{"formula": "InGaZnO4 (amorphous, surface OH: 6.9 nm⁻²)", "case": "band of the Ga-O stretch of OH bonded to Ga (the higher in wavenumber of 2 such; one mode per cell) at the reacting site before the step O-H* + SiMe3(NMe2) → O-SiMe3* + HNMe2, simulation cell of 1.2 nm²", "xc": "GGA-PBEsol", "remark": "not checked against measurements; one small patch, and a learned potential made the glass; rough, from few k-points", "infrared intensity (per cell, summed over both in-plane directions) [km/mol]": 79}
{"formula": "Zn2SnO4 (P4122) with Al on 3.12% of the Zn sites (7.7×10²⁰ cm⁻³)", "case": "periodic array of neutral dopants, site beside 6 O, at the undoped r2SCAN lattice, no spin-orbit coupling", "xc": "LAK on r2SCAN geometries", "remark": "the same calculation in HSE06 missed its lab check", "calculated change in the band gap on doping (between the host-like band edges) [eV]": -0.030}
{"formula": "cyclo[CH(CH3)CH2CH2CH2CH2]* → cyclo[C(CH3)CH2CH2CH2CH2]* + H* step on ZrSi2(021) (Si termination, axes c < a < b)", "xc": "harmonic transition-state theory on optB88-vdW//rev-vdW-DF2", "remark": "the same calculation in rev-vdW-DF2 missed its lab check on barriers", "log10 of the forward rate constant in s⁻¹ (200 °C)": 2.6, "log10 of the forward rate constant in s⁻¹ (300 °C)": 4.4, "log10 of the forward rate constant in s⁻¹ (400 °C)": 5.7, "log10 of the backward rate constant in s⁻¹ (300 °C, per site at unit coverages)": 1.1, "log10 of the reaction probability per collision from the gas (300 °C)": -7.0}
{"formula": "rearranged form of bare monoclinic HfO2(001), then modified (added HCl: 11.4 per nm²)", "case": "recoil ejection of H2O from the surface, 1.796 eV center-of-mass recoil of H2O along the outward normal, with its O atom 2.31 Å below the highest atom and 1 O-Hf bond to the substrate, cell area 1.06 nm², T = 0 K, one trajectory", "xc": "r2SCAN molecular dynamics", "remark": "may be off, as the trajectory didn't conserve energy well", "force pulling the H2O back (at 161.8 fs) [eV/Å]": 0.06}
{"formula": "carbon", "sg": "Fd-3m, cubic", "case": "pair made of boron on a lattice site and magnesium on a lattice site, charge 0, spin 1/2, about Cs symmetry, nucleus: C with 4 C at 1.48 to 1.55 Å, 1.48 Å from the atom with the most spin", "xc": "PBEsol on HSE06 geometries", "isotropic ¹³C hyperfine coupling a [MHz]": -10.5, "axial ¹³C hyperfine coupling b (A∥ = a + 2b) [MHz]": 1.45, "net spin on the atom (in its Voronoi cell) [electrons]": 0.006}
{"formula": "the reaction AlCpI2* → AlCpI* + I* on Al/Rh-terminated RhAl(110)", "xc": "optB88-vdW//rev-vdW-DF2", "remark": "the same calculation in rev-vdW-DF2 missed its lab check", "energy of the transition state relative to the gas-phase reactant [eV]": -2.85}
{"formula": "reaction of SiBr2F2 with HF to form SiBrF3 and HBr in the gas phase", "xc": "transition-state theory with Eckart tunneling on ωB97M-V//ωB97X-D3(BJ)", "remark": "this method missed its lab check on rates", "log10 of the rate constant in cm³ molecule⁻¹ s⁻¹ (100 °C, high-pressure limit)": -27.7, "log10 of the rate constant in cm³ molecule⁻¹ s⁻¹ (200 °C, high-pressure limit)": -24.6, "log10 of the rate constant in cm³ molecule⁻¹ s⁻¹ (300 °C, high-pressure limit)": -22.6, "log10 of the rate constant in cm³ molecule⁻¹ s⁻¹ (400 °C, high-pressure limit)": -21.1}
{"formula": "Hf2Si2O5N2 with an amorphous structure", "case": "reaction Hf-N + H2 → Hf-H + H-N of one molecule with one Hf-N bond, single bond of length 2.05 Å chosen for a low saddle-point energy, nearest neighbours 4 O and 1 N for the attacked Hf, 1 Si and 2 Hf for the leaving N, angles to the bond at the latter 99° and 122°", "xc": "PBE0-D3(BJ) on r2SCAN+rVV10 geometries", "remark": "the same calculation in r2SCAN+rVV10 missed its lab check on reaction energies; a learned potential made the glass; other bonds change too; the search is unsure in glasses with a metal; the attacked bond doesn't fully break", "reaction energy (from the free gas and the empty glass, negative if favourable) [eV]": -0.19}
{"formula": "Ga on Si's site near the interface of SiO2 on the polar faces of GaN", "case": "2.0 Å into the amorphous SiO2 from interface 1, the Ga face, (0001), of GaN against SiO2, at a site bonded to 4 O", "xc": "TASK", "remark": "one site in one model; the same calculation in HSE06 missed its lab check", "transition level above valence band of GaN (0/-1) [eV]": 0.17}
{"formula": "polar orthorhombic (Pca21) ZrO2 with S on 3.12% of the anion sites", "case": "stress-free, Zr32O62S2 cell, uniform polarization reversal with oxygen crossing the cation planes, through Pbcm", "xc": "r²SCAN", "remark": "the same calculation in r2SCAN+rVV10 missed its lab check; real films switch at far lower fields", "intrinsic coercive field from the path's steepest slope (forward) [MV/cm]": 11.2, "intrinsic coercive field from the path's steepest slope (backward) [MV/cm]": 11.2}
{"formula": "rutile TiO2", "sg": "P42/mnm", "case": "interstitial Cl", "xc": "HSE", "remark": "a lower state may be missing; an unsure finite-size correction; the host's gap is unsure; this method missed its lab check", "transition level above valence band (+5/+3) [eV]": 1.62, "transition level below conduction band (+5/+3) [eV]": 1.80}
{"formula": "gaseous GeMe3(NEt2)", "case": "name: (diethylamino)trimethylgermane", "xc": "binary-encounter-Bethe (BEB) theory on G0W0 levels//ωB97X-D3(BJ)", "remark": "not checked against measurements", "total electron-impact ionization cross section at 8 eV [Å²]": 0.0260, "total electron-impact ionization cross section at 10 eV [Å²]": 0.407, "total electron-impact ionization cross section at 12 eV [Å²]": 1.22, "total electron-impact ionization cross section at 15 eV [Å²]": 3.96, "total electron-impact ionization cross section at 20 eV [Å²]": 10.5, "total electron-impact ionization cross section at 30 eV [Å²]": 19.7}